{"compound": "a-ZrO2/a-Al2O3 interface with a nearby oxygen vacancy", "system": "distance to interface 2 = 3.1 Å, in a-Al2O3, Al coordination number 3", "method": "HSE06", "remark": "one site in one model; a metastable level; the defect moves or rebonds away from this site; not converged with the cell's size; a lower structure may be missing; this method missed its lab check", "Et − Ev (+2/+1), a-ZrO2 [eV]": 4.81, "conduction band minimum of amorphous ZrO2 minus the (+2/+1) charge transition level [eV]": 0.25, "Et − Ev (+2/+1), a-Al2O3 [eV]": 4.52, "conduction band minimum of amorphous Al2O3 minus the (+2/+1) charge transition level [eV]": 0.92}